1. Zr2TiTe4 (C2/m): r2SCAN+rVV10 V_zz(Zr) -4.77 ×10²¹ V/m², EFG asymmetry (Zr) 0.01, Zr NQCC (absolute value) 20.3 MHz, highest Zr NQR frequency 6.09 MHz, V_zz(Ti) -2.84 ×10²¹ V/m², EFG asymmetry (Ti) 0.36
2. Tl2Cu3NpF12 (R-3m): r2SCAN+U+rVV10 V_zz(Tl) 0.84 ×10²¹ V/m², EFG asymmetry (Tl) 0.72, V_zz(Cu) -24.4 ×10²¹ V/m², EFG asymmetry (Cu) 0.20, Cu NQCC (absolute value) 130 MHz, highest Cu NQR frequency 65.3 MHz